- wurtzite GaN in P63mc, Fe on Ga's site next to a vacancy of Ga, charge -3, spin 5/2, about C1 symmetry, nucleus: Ga with 4 N at 1.85 to 1.99 Å, 3.14 Å from the atom with the most spin: PBEsol on HSE06 geometries ⁶⁹Ga quadrupole coupling constant -24.2 MHz, Voronoi spin population of the atom 0.030 electrons